[r2SCAN] Pd₂CuAu₆ in C2/m: PDOS(E_F) of palladium 4d orbitals per eV per atom of Pd = 0.36, PDOS(E_F) of copper 3d orbitals per eV per atom of Cu = 0.085, PDOS(E_F) of gold 5d orbitals per eV per atom of Au = 0.079
[r2SCAN] HfSi (hafnium monosilicide) in Cmcm: PDOS(E_F) of hafnium 5d orbitals per eV per atom of Hf = 0.34, PDOS(E_F) of silicon 3p orbitals per eV per atom of Si = 0.060